Computed values

formula, symmetry, system, method, remark, result
wolframite-type ScTaO4, -, O_{i}, HSE06, -, emission bandwidth at 300 K for electron capture by a center of charge +1 0.85 eV
Ba2Mg0.5Zn0.5TeO6, Fm-3m, random alloy, HSE06, -, computed bandgap 3.2 eV
Zn2Te3O8, C2/c, "O vacancy, site 8f at 0.08 0.09 0.35", r²SCAN with HSE06 band edges, further charges may be stable, ZPL position for hole capture by a center of charge +1 2.39 eV; Franck-Condon shift d_FC for capture of a hole by a center of charge +1 2.09 eV; mean phonon energy of the q → q + 1 hole-capture transition with q = +1 24 meV; lower bound on the HR factor for hole capture at charge +1 87.5; classical barrier height E_b for nonradiative h⁺ capture at q = +1 0.01 eV
Ba3Sb4, Fdd2, "(101) surface, ending in Sb over Sb and Ba, from the bulk band edges", r²SCAN+rVV10, -, ionization energy 3.8 eV
HgCd2Se2S, Cmc21, "In on Cd's site, in the growth that favours it most", r²SCAN+rVV10 with HSE06 band edges, -, defect formation energy E^f for a mid-gap Fermi level -0.34 eV
Ag1 Cu1 Hg1 S4 Si1, I-4, "(112) slab, outermost layer S, subsurface 2 S, from the bulk band edges", HSE06, -, ionization energy 6.3 eV
Al2.5B1.5C3, R-3m, random alloy, r2SCAN, "The cell didn't keep the structure that is given, since its atoms moved up to 1.0 Å from their sites, so its values are those of a distorted form", mixing energy 88.9 meV atom⁻¹; solid-solution interaction parameter W 0.664 eV per shared site; calculated density 2.91 g/cm^3; (V − V_Vegard)/V_Vegard 4.9 %
Cd3 O2 S1, Cc, "N_{S}, growth conditions giving the lowest defect formation energy", r²SCAN with HSE06 band edges, further charges may be stable, formation energy E_f of the defect with charge +1 for a Fermi level at the top of the valence band 3.21 eV; formation energy E_f of the defect with charge 0 for a Fermi level at the top of the valence band 3.08 eV; formation energy E_f of the defect with charge -1 for a Fermi level at the top of the valence band 4.25 eV
GdTixGa1−xO3 (x = 0.625), Pnma, disordered solid solution, r²SCAN+U, -, ΔE_f -3.3 eV/atom
ordered ZnTe0.25Se0.75, P-43m, Se_{Zn}, r²SCAN+rVV10 with HSE06 band edges, further charges may be stable, "PL FWHM (300 K, hole capture, initial charge -2) 0.28 eV"
CaSiO3-walstromite, -, "(001) slab, outermost layer 2 O, subsurface O, from the bulk band edges", r2SCAN, -, ionization energy 6.5 eV
aluminum chromium fluoride (AlCrF6), R-3, "(0001) slab, outermost layer half a layer of Cr, subsurface 3 F, from the bulk band edges", HSE06, -, ionization energy 10.7 eV